formula	space group	system	theory	remark	result
α-cristobalite SiO$_2$(101) with a single-silanol density of 4.9 nm⁻²	-	band of the C-C stretch of CH bonded to two C and Hf (the lower in wavenumber of 2 such; one mode per cell) at the reacting site before the step O-Hf(C5H5)(OH)2* + H2O → O-Hf(OH)3* + CpH (earlier: HfCp(NMe2)3 binds at O-H and loses NMe2 as HNMe2, then H2O replaces the grafted group's NMe2 with OH, releasing HNMe2 (twice)), cell area 1.6 nm²	DFT-PBEsol	-	d$_{avg}$ of the bonds involved in the stretching mode 1.420 Å
HfZrO4	Pc	N on O's site next to Y on Zr's site, polar orthorhombic phase, Hf and Zr in alternate (001) planes, charge +3, spin 1/2, on the O site with 1 Hf and 2 Zr at a mean 2.11 Å, about C1 symmetry, nucleus: Y with 7 O at 2.09 to 2.77 Å and 1 N at 2.35 Å, part of the defect, 2.35 Å from the atom with the most spin	DFT-HSE06	the isotropic part lacks core polarization	⁸⁹Y HFC principal value (smallest in magnitude) -0.58 MHz; intermediate-magnitude principal value of the ⁸⁹Y hyperfine tensor -0.68 MHz; ⁸⁹Y hyperfine A-tensor eigenvalue of largest magnitude -9.56 MHz
θ_O = 0.5 ML on Mo(110), threefold hollow sites, (2×1)	-	band of the rock of CH3 bonded to N (the 2nd highest in wavenumber of 4 such; one mode per cell) at the reacting site after the step SiMe3(NMe2) → SiMe3* + NMe2*, cell area 1.1 nm²	r2SCAN+rVV10	such values missed their lab check in r2SCAN+rVV10; the product may have lower forms	band position (harmonic approximation) 1143 cm^-1
non-crystalline In–Ga–Zn oxide with [In]:[Ga]:[Zn] = 4:2:3	-	O atom (bonded to 2 In and 1 Ga; 3.28 Å from the defect) at an O vacancy with one H 3.5 Å away (charge -1; as H on metal; the missing O was bonded to 3 In and 1 Zn; the metals nearest to the vacant site are In at 1.9 Å, In at 2.2 Å, In at 2.2 Å, In at 2.4 Å and Zn at 2.9 Å)	LAK on r2SCAN geometries	such values missed their lab check; a learned potential made the glass; it may ionize in a larger cell; metals trap two of the electrons, and in HSE06 such forms are almost never as stable as charge +1	C_Q(¹⁷O) 4.84 MHz
hydrogenated amorphous silicon carbonitride (a-SiCN:H, 21 at.% H, Si$_{46}$N$_{32}$C$_{26}$H$_{28}$ cell)	-	reaction Si-H + HBr → Si-Br + H2 of one molecule with one Si-H bond, single 1.5 Å bond chosen as typical, d(Si–H) = 1.50 Å and d(Si–C) = 1.82, 1.84, 1.88 Å at the attacked Si, leaving H coordinated to 1 Si	r2SCAN+rVV10	not checked against measurements; the glass is a bond-switching model; other bonds change too; this glass's gap and easiest reactions may be those of defects	insertion energy of the intact molecule from the gas phase to a site beside the bond in the empty glass 1.02 eV
a regular Al-O bond near the interface of Al2O3 on GaN(0001)	-	1.1 Å into the amorphous Al2O3 from interface 2, the N face, (000-1), of GaN against Al2O3, total charge 0, reaction: among the atoms of Al-O + HF, a step that breaks Al-O and O-H and forms Al-O and O-H	DFT-r2SCAN	one path at one site in one model; not checked against measurements	relative energy of the initial state (zero: separated neutral site and HF gas molecule) -0.14 eV; energy change from the isolated neutral site and gaseous HF to the final state 0.25 eV
monoclinic HfO2	P21/c	Nb on Hf's site next to Y on Hf's site, charge -1, spin 1/2, about C1 symmetry, nucleus: Nb with 7 O at 2.00 to 2.26 Å, part of the defect and with the most spin	DD-PBE0 on HSE06 geometries	transition-metal guests' couplings missed their lab check; much of the isotropic part may be the PAW potential's error; the PAW potential put a test molecule's isotropic part far off; the orbital term is left out, and may be large	⁹³Nb Fermi contact hyperfine coupling a$_{iso}$ -244 MHz
reaction Al(dmap)I* → AlI* + dmap* on Al/Cu-terminated θ-CuAl2(101)	-	dmap: 1-dimethylamino-2-propoxide	RPBE//rev-vdW-DF2	this method puts whole depositions too far uphill	ΔE$_r$ (each adsorbed species calculated separately) 0.52 eV
cubic Ni$_3$Al	Pm$\bar{3}$m	I interstitial (I$_{\mathrm{i}}$), another low site, I takes a site of Al and pushes that atom out, I next to 12 Ni, one Al atom moved from its own site to a site of Ni, host Ni displaced off the lattice sites, 0.04 Å from the nearest ideal Al site	r2SCAN+rVV10 on rescaled r2SCAN geometries	not checked against measurements; run without spin, though r2SCAN would give the crystal moments; the lowest interstitial has a host atom off its site, which may take a high barrier to reach; the small cell strains the interstitial, raising its energy	relative energy (above r2SCAN's most stable site, which has I next to 12 Ni, one Al atom moved from its own site to a site of Ni, host Ni displaced off the lattice sites; without zero-point energy) 0.06 eV
non-crystalline Ga-Zn oxide of metal composition Ga:Zn = 1:2	-	O atom (bonded to 2 Ga and 1 Zn; 3.27 Å from the defect) at interstitial H (charge -1; as a hydroxyl; nearest metals Ga at 2.4 Å, Ga at 2.5 Å, Zn at 2.8 Å, Ga at 2.8 Å and Zn at 3.3 Å)	DFT-r2SCAN	such values missed their lab check; a learned potential made the glass; it may ionize in a larger cell; metals trap two of the electrons, and in HSE06 such forms are almost never as stable as charge +1; includes a lasting rearrangement of the glass	C_Q(¹⁷O) 4.55 MHz; asymmetry parameter of the nuclear quadrupole interaction 0.72
alpha-AlF$_3$	-	Pt substituting for Al (PtAl)	DD-RSH-CAM	this charge state isn't settled	shortest Pt–Al bond length, q = -4 2.25 Å; off-centre displacement of the Pt atom at charge -4 1.30 Å
non-crystalline Ga-Zn oxide of metal composition Ga:Zn = 1:5	-	Zn atom (bonded to 4 O; 3.14 Å from the defect) at an O vacancy with one H 2.5 Å away (charge -1; as H on metal; the missing O was bonded to 1 Ga and 3 Zn; the metals nearest to the vacant site are Ga at 1.6 Å, Zn at 1.6 Å, Zn at 1.7 Å, Zn at 2.5 Å and Ga at 3.2 Å)	HSE06 on r2SCAN geometries	such values missed their lab check; a learned potential made the glass; metals trap two of the electrons, and in HSE06 such forms are almost never as stable as charge +1	C_Q(⁶⁷Zn) 15.5 MHz
non-crystalline In-Ga oxide of metal composition In:Ga = 1:5	-	Ga atom (bonded to 5 O; 2.48 Å from the defect) at interstitial H (charge -1; as a hydroxyl; nearest metals Ga at 2.5 Å, Ga at 2.5 Å, Ga at 2.6 Å, Ga at 2.6 Å and Ga at 2.9 Å)	LAK on r2SCAN geometries	such values missed their lab check; a learned potential made the glass; metals trap two of the electrons, and in HSE06 such forms are almost never as stable as charge +1; includes a lasting rearrangement of the glass	⁷¹Ga C_Q -21.6 MHz
manganese at the coincidence-lattice interface between Ru(0001) and the N-terminated (000$\bar{1}$) face of wurtzite-structure AlN	-	one impurity atom per 0.76 nm², near-coincidence match of 4:3 surface cells, in-plane rotation 30°, misfit accommodated by straining AlN 0.5% and 0.5%	DFT-r2SCAN	not checked against measurements; an idealized interface, with no sites tried inside the AlN; includes a transfer of charge that parted faces wouldn't have	free-surface segregation energy of a substitutional solute in bulk ruthenium, segregated to the AlN fracture surface (negative if bound) -2.47 eV
gaseous GeH2Cl2	-	name: dichlorogermane	binary-encounter-Bethe (BEB) theory on G0W0 levels//ωB97X-D3(BJ)	not checked against measurements	total electron-impact ionization cross section Q$_{ion}$(100 eV) 10.3 Å²; total electron-impact ionization cross section Q$_{ion}$(200 eV) 7.75 Å²; total electron-impact ionization cross section Q$_{ion}$(500 eV) 4.36 Å²; total electron-impact ionization cross section Q$_{ion}$(1000 eV) 2.60 Å²
cubic diamond (C)	-	substitutional Ti dopant (TiC), net charge: -1, unpaired electrons: 1, free-carrier scattering omitted	r2SCAN + T-matrix and Boltzmann transport	this method missed its lab check on dopants that give free carriers; leaves out scattering by the defect's spin or reorientation; rough, as its electronic state depends on the k-points	threshold defect concentration (10% decrease in lattice thermal conductivity κ$_{lat}$, 300 K) 1.1e+18 cm⁻³; threshold defect concentration (50% decrease in lattice thermal conductivity κ$_{lat}$, 300 K) 1.6e+19 cm⁻³